DFT results

oxygen vacancy with added fluorine near the interface between Si$_4$O$_5$N$_2$ and (001) silicon, 0.6 Å into the amorphous Si4O5N2 from interface 1 by HSE06 (remark: one site in one model; not checked against measurements) => F binding energy (positive if bound) relative to interstitial F 4.7 Å into amorphous Si$_4$O$_5$N$_2$, Fermi level at the VBM of Si 3.23 eV, binding energy of F referenced to interstitial F (4.7 Å into the amorphous Si$_4$O$_5$N$_2$), Fermi energy at mid-gap of Si, positive = bound 2.22 eV, E$_B$ for F relative to F_i 4.7 Å into a-Si$_4$O$_5$N$_2$ (E$_F$ at Si CBM, E$_B$ > 0 bound) 2.17 eV